First-principles data

At the LAK + Boltzmann transport with a constant relaxation time level, 1T-Nb2CS2 (space group P-3m1, trigonal) (r2SCAN structure) (remark: the same calculation in r2SCAN missed its lab check on Hall coefficients for a constant mean free path; without dispersion, so weakly bound layers or chains may lie too far apart; so anisotropic that a polycrystal's value can lie far from the mean; numerically unsure, as it hardly conducts in one direction) shows an ordinary Hall effect (OHE) coefficient in a weak a-axis magnetic field at 295 K (negative for electrons) of 0.026 ×10⁻¹⁰ m³/C, an ordinary weak-field Hall coefficient at 295 K with the field along the c axis (negative for electron-like carriers) of -2.10 ×10⁻¹⁰ m³/C and a low-field ordinary Hall constant at 295 K, averaged over field directions (positive if hole-like) of -0.682 ×10⁻¹⁰ m³/C.
According to PBE0-D3(BJ), the gas-phase reaction MoCpEt(CO)3 → MoEt(CO)3 + Cp (remark: not checked against measurements) has a bond dissociation energy at 298 K (as an enthalpy) of 366.9 kJ/mol and a reaction entropy at a temperature of 298 K and a pressure of 1 bar of 220 J/(mol K).
At the LAK on r2SCAN geometries level, an O atom (bonded to 1 In, 1 Ga and 1 Zn; 1.69 Å from the defect) at interstitial H (charge -1; as a hydroxyl; nearest metals Zn at 2.4 Å, In at 2.7 Å, Ga at 2.7 Å, Zn at 2.7 Å and In at 2.8 Å) in amorphous 1:3:2 indium-gallium-zinc oxide (remark: such values missed their lab check; a learned potential made the glass; metals trap two of the electrons, and in HSE06 such forms are almost never as stable as charge +1; includes a lasting rearrangement of the glass; the sign means little, as η is near 1) shows an electric quadrupole coupling constant C_Q of the O-17 nucleus of 3.97 MHz.
According to ωB97M-V//ωB97X-D3(BJ), the protolytic elimination of H2 from SiHCl3 + HN(CH3)2 to form SiCl3N(CH3)2 in the gas phase has an enthalpy change of the reaction at 298 K of -68.0 kJ/mol, a ΔrG(100 °C, 1 bar) of -52.5 kJ/mol, a ΔrG(200 °C, 1 bar) of -48.2 kJ/mol, a ΔrG(300 °C, 1 bar) of -44.3 kJ/mol and a ΔrG(400 °C, 1 bar) of -40.7 kJ/mol.
At the scalar-relativistic r2SCAN level, the O–P pair (neutral atoms, isolated) (lowest electronic state found, the interaction energy over the bare nuclei's repulsion) (remark: not checked against measurements) shows a screening function at r = 0.1 Å of 0.523, a screening function at r = 0.125 Å of 0.460, a screening function at r = 0.15 Å of 0.408, a screening function at r = 0.2 Å of 0.328, a screening function at r = 0.25 Å of 0.263 and a screening function at r = 0.3 Å of 0.209.
According to ωB97X-D3(BJ), gaseous BCl3(NCMe)⁺ (doublet, cation of: (acetonitrile)trichloroboron) has a largest ∠Cl–B–N of 113 degrees.
According to detailed balance with unit sticking on rev-vdW-DF2, SiH4 adsorbed on the Si-terminated NiSi2(111) surface (remark: this method missed its lab check on binding energies) has a log10 of the desorption rate constant in s⁻¹ at 200 °C of 12.0, a log10 of the desorption rate constant in s⁻¹ at 300 °C of 12.1 and a log10 of the desorption rate constant in s⁻¹ at 400 °C of 12.2.
At the PBEsol + Boltzmann transport level, C40 niobium disilicide (space group P6222, hexagonal) (remark: the same calculation in r2SCAN missed its lab check) shows an a-axis phonon-limited resistivity at 373 K of 54.3 μΩ-cm, a phonon-limited electrical resistivity along c at 373 K of 29.6 μΩ-cm and an orientationally averaged phonon-limited resistivity at 373 K of 42.5 μΩ-cm.
At the ωB97M-V//ωB97X-D3(BJ) level, the gas-phase dissociative electron attachment e⁻ + Ir(MeCp)(C2H4)2 → Ir(C2H4)2 + MeCp⁻ (remark: not checked against measurements) shows a thermodynamic threshold energy at 0 K of 2.13 eV.
At the PBEsol ΔSCF on r2SCAN+rVV10 geometries level, a C atom (bonded to 3 H and N; C-N 1.40 Å; one of 2 alike) of intact adsorbed SiMe2(NMe2)2 on Ir(111)-(2×2) with 0.25 ML of O in fcc sites (coverage 0.98 per nm²) (remark: not checked against measurements) shows a C 1s core-level shift relative to C bonded to 3 H and N in gas-phase SiMe2(NMe2)2 after adding the work function of the adsorbate-free surface of -0.50 eV.
At the r2SCAN+rVV10 level, tetragonal P42/nmc ZrO2 with Mn substituting 9.38% of the cation sites and charge-compensating vacancies on 4.69% of the O sites (stress-free, one quasi-random Zr29Mn3O61 cell) (remark: not checked against measurements; an electronic state is unsure) shows a smallest pseudocubic lattice constant of 5.081 Å, a bpc (apc ≤ bpc ≤ cpc) of 5.083 Å and a longest pseudocubic lattice parameter of 5.144 Å.
According to DLPNO-CCSD(T)/CBS//B3LYP-D4 plus ωB97M-V/SMD solvation with no outer waters, the aqueous half-reaction [Sn(C2O4)(OH)4]²⁻ + 2 H⁺ + 2 e⁻ ⇌ [Sn(C2O4)(OH)2]²⁻ + 2 H2O (ligand, in any protonation state: oxalate) (remark: the same calculation in ωB97M-V/SMD missed its lab check; the method's mean absolute error on like measurements is 0.29 V) has an E° vs SHE of -0.02 V.